DFT results

r²SCAN run on AuAl2 [Fm-3m], N_i migration, highest-energy TS for 3D migration, N coordination: 2 Al + 1 Au finished: ħω of N (softer of two modes perpendicular to the path, fixed host) = 37 meV, energy ħω of the higher of the two N modes transverse to the diffusion path (frozen lattice) = 88 meV
r²SCAN run on IrSi [Pnma], N interstitial, energetically preferred site, N with 1 Si and 3 Ir neighbors finished: energy quantum of the softest of the three localised nitrogen vibrations with the host held fixed = 65 meV, intermediate ħω of the three localized N modes in a rigid host lattice = 80 meV, highest vibrational mode energy ħω of N (host atoms fixed) = 96 meV